DFT results

We ran LAK on Mo3TiSe2Te6 (P3m1) and found that its electronic density of states near the Fermi level (within about 0.4 eV) is 0.226 states/eV per atom.
When Ni3CoFe (Cm) is calculated with HSE06 (remark: doubtful: the cell isn't fully relaxed), the electronic density of states near the Fermi level (within about 0.4 eV) is 0.409 states/eV per atom, the spin polarisation near the Fermi level is -45.91 % and the highest spin magnetic moment among all atomic sites is 3.212 μ_B.
We ran optB88-vdW on PbSnHf4As6 (I-42m) (under biaxial strain of -0.8% in the (100) plane) (remark: doubtful) and found that its electronic density of states near the Fermi level (within about 0.4 eV) is 0.390 states/eV per atom.
We ran HSE06 on TiTa2Si3C6 (P3m1) ([0001]–[11-20] shear strain: +2.4%) and found that its electronic density of states near the Fermi level (within about 0.4 eV) is 0.244 states/eV per atom, its strain energy is 1.030 meV atom⁻¹ and its σ_shear is 1.326 GPa.